YPd2CuGa2 in P-3m1 | r²SCAN+SOC | heat of formation: -0.67 eV atom⁻¹